Simulation summary

## polar o-HfO2 with 12.5% of the cations replaced by Al and 3.12% of the O sites left vacant as compensation, cell relaxed to zero stress, single Hf28Al4O62 SQS, all units switched together via the tetragonal structure
r²SCAN+rVV10 results
remark: not checked against measurements; a more distorted form of the stress-free polar phase is lower; the tetragonal structure is distorted; the reversed state isn't stable
ΔE‡ to reach the t phase: 16.1 meV per formula unit

## polar o-ZrO2 with 6.25% of the cations replaced by Ga and 1.56% of the O sites left vacant as compensation, cell relaxed to zero stress, single Zr30Ga2O63 SQS, all units switched together via the tetragonal structure
HSE06 on r²SCAN+rVV10 geometries results
remark: not checked against measurements; the reversed state isn't stable
ΔE‡ to reach the t phase: 9.8 meV per formula unit

## polar o-HfO2 with 9.38% of the cations replaced by Zn and 4.69% of the O sites left vacant as compensation, cell relaxed to zero stress, single Hf29Zn3O61 SQS, all units switched together via the tetragonal structure
HSE06 on r²SCAN+rVV10 geometries results
remark: not checked against measurements; the tetragonal structure is distorted; the reversed state isn't stable
ΔE‡ to reach the t phase: 15.9 meV per formula unit

## polar o-ZrO2 with 9.38% of the cations replaced by Sr and 4.69% of the O sites left vacant as compensation, cell relaxed to zero stress, single Zr29Sr3O61 SQS, all units switched together via the tetragonal structure
HSE06 on r²SCAN+rVV10 geometries results
remark: not checked against measurements; the tetragonal structure is distorted; the reversed state isn't stable
ΔE‡ to reach the t phase: 16.7 meV per formula unit

## polar orthorhombic (Pca21) Hf0.5Zr0.5O2 with La on 12.5% of the cation sites, Si on 6.25% of the cation sites and compensating vacancies on 3.12% of the O sites, stress-free, one quasi-random Hf13Zr13La4Si2O62 cell, uniform polarization reversal through the tetragonal structure
HSE06 on r²SCAN+rVV10 geometries results
remark: not checked against measurements; the tetragonal structure is distorted; the reversed state isn't stable
ΔE‡ to reach the t phase: 14.2 meV per formula unit

## polar orthorhombic Hf0.5Zr0.5O2 (space group Pca2_1) with 12.5% of the cations replaced by Al and 12.5% by Ta, cell relaxed to zero stress, single Hf12Zr12Al4Ta4O64 SQS, all units switched together via the tetragonal structure
HSE06 on r²SCAN+rVV10 geometries results
remark: not checked against measurements; the tetragonal structure is distorted; the reversed state isn't stable
ΔE‡ to reach the t phase: 30.7 meV per formula unit

## polar orthorhombic (Pca21) Hf0.5Zr0.5O2 with Gd on 12.5% of the cation sites and compensating vacancies on 3.12% of the O sites, stress-free, one quasi-random Hf14Zr14Gd4O62 cell, uniform polarization reversal through the tetragonal structure
HSE06 on r²SCAN+rVV10 geometries results
remark: not checked against measurements; the tetragonal structure is distorted; the reversed state isn't stable
ΔE‡ to reach the t phase: 25.0 meV per formula unit

## polar o-ZrO2 with 3.12% of the cations replaced by Ba and 1.56% of the O sites left vacant as compensation, ε = +3% (biaxial), (111) film, Zr31BaO63 SQS supercell, uniform P reversal along the tetragonal-mediated path
HSE06 on r²SCAN+rVV10 geometries results
remark: not checked against measurements; the tetragonal structure is distorted; the reversed state isn't stable
ΔE‡ to reach the t phase: 10.9 meV per formula unit

## Ga,Sc-codoped polar orthorhombic (Pca2_1) ZrO2 with Ga on 6.25% and Sc on 6.25% of the cation sites and compensating vacancies on 3.12% of the O sites, cell relaxed to zero stress, single Zr28Ga2Sc2O62 SQS, all units switched together via the tetragonal structure
HSE06 on r²SCAN+rVV10 geometries results
remark: not checked against measurements; the polar phase is strongly distorted; the tetragonal structure is distorted; the reversed state isn't stable
ΔE‡ to reach the t phase: 2.5 meV per formula unit

## polar o-Hf0.5Zr0.5O2 with 18.8% of the cations replaced by Ga and 4.69% of the O sites left vacant as compensation, cell relaxed to zero stress, single Hf13Zr13Ga6O61 SQS, all units switched together via the tetragonal structure
r²SCAN+rVV10 results
remark: not checked against measurements; the tetragonal structure is distorted; the reversed state isn't stable
ΔE‡ to reach the t phase: 9.2 meV per formula unit

## polar o-ZrO2 with 6.25% of the cations replaced by Al and 1.56% of the O sites left vacant as compensation, ε = +2% (biaxial), (111) film, Zr30Al2O63 SQS supercell, uniform P reversal along the tetragonal-mediated path
HSE06 on r²SCAN+rVV10 geometries results
remark: not checked against measurements; the polar phase is strongly distorted; the tetragonal structure is distorted; the reversed state isn't stable
ΔE‡ to reach the t phase: 19.1 meV per formula unit

## polar o-HfO2 with 9.38% of the cations replaced by Sr and 4.69% of the O sites left vacant as compensation, cell relaxed to zero stress, single Hf29Sr3O61 SQS, all units switched together via the tetragonal structure
HSE06 on r²SCAN+rVV10 geometries results
remark: not checked against measurements; the polar phase is strongly distorted; the tetragonal structure is distorted; the reversed state isn't stable
ΔE‡ to reach the t phase: 0.4 meV per formula unit